Calculated properties

Q: What does RPBE on rescaled PBEsol geometries give for cobalt as a solute on the (111) face of platinum [Fm3̄m] (Co substituting for a surface-layer Pt atom at the foot of the close-packed B-type step (triangular microfacet) on unreconstructed vicinal (332), terrace width 12.8 Å, one Co per 8.3 Å of step)?
A: The magnetic moment of Co is 2.2 μB.

Q: What does r2SCAN+rVV10 on rescaled PBEsol geometries give for cobalt as a solute on the (111) face of iridium [Fm3̄m] (unreconstructed stepped (332) surface, 12.5 Å wide terraces, close-packed B steps with triangular microfacets, one step-edge Ir replaced by Co every 8.1 Å along the edge)?
A: The magnetic moment of Co is 2.1 μB.